Calculated properties

Q: What does DFT (PBEsol) give for EuCuGa₃(100) surface (space group I4mm, no. 107) (4.2 Å film) (remark: not the ground state)?
A: The net magnetic moment μ is 1.40 μ_B/atom.

Q: What does DFT (r2SCAN) give for a neutral gallium vacancy in Y₅Pd₄Ga (space group P4/mmm, no. 123) (40-atom cell, from the pure elements)?
A: The energy of formation is 1.57 eV.

Q: What does hybrid DFT (HSE06) give for a neutral Cd interstitial in Mg2CdZn3S6 (space group Cm) (24-atom cell, from the pure elements)?
A: The energy of formation is 3.47 eV.

Q: What does DFT (r2SCAN) give for Ti₂NbIn (space group Fm3̄m, no. 225)?
A: The ΔE_f is -0.16 eV per atom.

Q: What does HISS give for BaZrNb2O8 (space group P-3m1)?
A: The theoretical direct band gap is 6.560 eV.

Task: estimate the DFT (PBEsol) result for a (001) slab of Y₅Ir₂ (about 7 Å thick, with Co for the outermost Ir).
Answer: mean nearest-neighbour distance 2.633 Å, vertical distance between the top and bottom atoms 5.633 Å and distance from a substituent to the closest unsubstituted atom of the slab 2.473 Å

Task: estimate the PET-OMat-S (machine-learned potential) result for YLuS3 (space group Cmcm).
Answer: V/N 22.1 Å^3/atom

Q: What does SOGGA give for Be substituting for Cu in Cu (space group Fm-3m) (6.25% Be)?
A: The average DOS within approximately ±0.4 eV of the Fermi level is 0.300 states/eV per atom.

Q: What does BEEF-vdW give for VRuIrGa (space group F4̄3m, no. 216)?
A: The theoretical band gap is 0.00 eV.

Task: estimate the DFT (r2SCAN) result for TlInSc₂O₄ (space group Cm, no. 8).
Answer: V/N 17.4 Å^3/atom

Q: What does optB88-vdW give for Ta₂WMoC₄(112̄0) surface (space group P3m1, no. 156) (4.4 Å film)?
A: The work function Φ is 4.50 eV.

Task: estimate the revTPSS result for a chlorine-on-selenium substitution (site 1 of 2) in Li₂BaSiSSe₃ (space group Cm, no. 8) (1 in 12).
Answer: total magnetic moment per cell 1 Bohr magnetons and highest spin magnetic moment among all atomic sites 0.263 Bohr magnetons